Computed values

Task: estimate the r2SCAN+U result for VO(SeO3) [P21/c].
Answer: elastic constant (C11) 53.0 GPa, elastic constant (C12) 30.8 GPa, elastic constant (C13) 34.0 GPa, elastic constant (C22) 182 GPa, elastic constant (C23) 81.2 GPa and elastic constant (C33) 151 GPa

Task: estimate the r2SCAN+rVV10 result for C5H10Br2O2 [P21/c].
Answer: elastic constant (C44) 7.2 GPa, elastic constant (C55) 8.6 GPa, elastic constant (C66) 7.3 GPa, elastic constant (C15) -0.5 GPa, elastic constant (C25) 1.4 GPa and elastic constant (C35) 1.1 GPa

Q: What does DFT (r2SCAN) give for V12Au3Al [Pmmm]?
A: The elastic constant (C44) is 63.0 GPa, the elastic constant (C55) is 62.9 GPa and the elastic constant (C66) is 64.0 GPa.

Task: estimate the DFT (r2SCAN) result for YMg2 [Fd-3m].
Answer: elastic constant (C11) 65.1 GPa, elastic constant (C12) 34.0 GPa and elastic constant (C44) 32.9 GPa

Task: estimate the DFT (r2SCAN) result for Tl4UO2(CO3)3 [C2/c].
Answer: elastic constant (C46) -0.9 GPa

Task: estimate the r2SCAN+rVV10 result for K2AgBi [Cmcm].
Answer: elastic constant (C44) 18.0 GPa, elastic constant (C55) 7.7 GPa and elastic constant (C66) 4.1 GPa

Task: estimate the r2SCAN+U+rVV10 result for CaCo4(TeO3)4Cl2 [C2/c].
Answer: elastic constant (C11) 48.3 GPa, elastic constant (C12) 30.9 GPa, elastic constant (C13) 28.5 GPa, elastic constant (C22) 127 GPa, elastic constant (C23) 28.4 GPa and elastic constant (C33) 88.9 GPa

Q: What does r2SCAN+U give for CoFeAlO4 [P4122]?
A: The elastic constant (C11) is 332 GPa, the elastic constant (C12) is 99.7 GPa, the elastic constant (C13) is 160 GPa, the elastic constant (C33) is 263 GPa, the elastic constant (C44) is 116 GPa and the elastic constant (C66) is 54.1 GPa.

Q: What does r2SCAN+rVV10 give for C32H32N2 [P-1]?
A: The elastic constant (C11) is 18.7 GPa, the elastic constant (C12) is 11.1 GPa, the elastic constant (C13) is 11.7 GPa, the elastic constant (C22) is 20.0 GPa, the elastic constant (C23) is 13.9 GPa and the elastic constant (C33) is 17.0 GPa.

Q: What does r2SCAN+U give for CsZnVP6O18 [P1]?
A: The elastic constant (C11) is 98.2 GPa, the elastic constant (C12) is 26.3 GPa, the elastic constant (C13) is 16.9 GPa, the elastic constant (C22) is 88.7 GPa, the elastic constant (C23) is 30.0 GPa and the elastic constant (C33) is 72.9 GPa.

Q: What does r2SCAN+rVV10 give for Ba2Y2Bi2S [I4/mmm]?
A: The elastic constant (C11) is 114 GPa, the elastic constant (C12) is 19.8 GPa, the elastic constant (C13) is 14.2 GPa, the elastic constant (C33) is 87.2 GPa, the elastic constant (C44) is 11.3 GPa and the elastic constant (C66) is 23.6 GPa.

Task: estimate the DFT (r2SCAN) result for ZrPt5P [P4/mmm].
Answer: elastic constant (C11) 298 GPa, elastic constant (C12) 213 GPa, elastic constant (C13) 175 GPa, elastic constant (C33) 344 GPa, elastic constant (C44) 51.7 GPa and elastic constant (C66) 97.1 GPa

Q: What does DFT (r2SCAN) give for Yb2AlSi2 [P4/mbm]?
A: The elastic constant (C11) is 136 GPa, the elastic constant (C12) is 46.3 GPa, the elastic constant (C13) is 44.0 GPa, the elastic constant (C33) is 144 GPa, the elastic constant (C44) is 81.2 GPa and the elastic constant (C66) is 73.1 GPa.

Q: What does DFT (r2SCAN) give for Ba2AgScO4 [P4/mmm]?
A: The elastic constant (C11) is 171 GPa, the elastic constant (C12) is 52.2 GPa, the elastic constant (C13) is 45.7 GPa, the elastic constant (C33) is 193 GPa, the elastic constant (C44) is 15.2 GPa and the elastic constant (C66) is 58.3 GPa.

Task: estimate the DFT (r2SCAN) result for cotunnite-type ThS2.
Answer: elastic constant (C11) 160 GPa, elastic constant (C12) 68.6 GPa, elastic constant (C13) 68.8 GPa, elastic constant (C22) 130 GPa, elastic constant (C23) 71.4 GPa and elastic constant (C33) 160 GPa

Task: estimate the DFT (r2SCAN) result for TiNbCP [P-6m2].
Answer: elastic constant (C11) 370 GPa, elastic constant (C12) 120 GPa, elastic constant (C13) 143 GPa, elastic constant (C33) 416 GPa and elastic constant (C44) 199 GPa